Calculated properties

Task: estimate the r²SCAN result for a (010) slab of La-Cu-In compound LaCu5In [Pnnm].
Answer: surface energy 1.3 J/m2